First-principles data

When the band of the N-C stretch of CH2 bonded to C and N (mixed with the N-C stretch of CH3 bonded to N; C-C stretch of CH3 bonded to C; the 2nd highest in wavenumber of 3 such; one mode per cell) at the reacting site before the step O-H* + O-Hf(NEtMe)3* → (O)2Hf(NEtMe)2* + HNEtMe (earlier: Hf(NEtMe)4 binds at O-H and loses NEtMe as HNEtMe) on OH-terminated amorphous SiO2 (4.1 OH nm⁻²) (computational cell 1.5 nm² in area) is calculated with rev-vdW-DF2 (remark: such values missed their lab check in r2SCAN+rVV10; one small patch, and a learned potential made the glass), the harmonic vibrational wavenumber ν̃ is 1101 cm-1.